Simulation summary

| compound | system | theory | remark | result |
|---|---|---|---|---|
| formation of SiCl₃* and H* from SiHCl₃* on the Co/Si-terminated CoSi(100) slab with O preadsorbed at an areal density of 7.7 nm⁻² | cell cross-section 1.17 nm^2 | rev-vdW-DF2 | not checked against measurements; the surface itself rearranges; the layer rearranges into a lower form than its reference; an adsorbed state may be short-lived; it may split as it lands; the layer has a lower arrangement that the search missed | ΔE_r (each adsorbed species calculated separately) -1.29 eV |
| otherwise H-covered Si(111) | reaction I* + H* → HI(g) (recombinative desorption) at two neighbouring top atoms (Si-I and Si-H), 1.15 nm² cell | rev-vdW-DF2//r2SCAN+rVV10 | not checked against measurements | energy change of reaction, final state = separated products 3.29 eV |
| conversion of adsorbed MoO₂Br₂ and adsorbed boron into adsorbed MoO₂Br and adsorbed BBr on Mo(110) | - | optB88-vdW//rev-vdW-DF2 | this method puts whole depositions too far uphill | ΔE_r (each adsorbed species calculated separately) 0.65 eV |
| cyclo[CH(O)CHCHCHCHCH](ads) + O(ads) → cyclo[CCHCH(O)CHCHCH](ads) + OH(ads) on Ru(0001) | - | r2SCAN+rVV10//rev-vdW-DF2 | not checked against measurements | ΔE_r (each adsorbed species calculated separately) 1.09 eV |